DFT results

LAK + Landauer transport gives Ti substituting for Ni at the (111) twin boundary in MnP-type NiSi (0.88 solute atoms per nm²) (remark: the same calculation in r2SCAN missed its lab check on pure metals' clean boundaries; may not be converged) a solute-induced increase in specific grain boundary resistance of 0.17 fΩ m², a RA product of 1.80 fΩ m², an electron reflection coefficient R (mean) of 52.2 % and an area-normalised Landauer conductance, G/A of 0.2900 ×10¹⁵ S/m².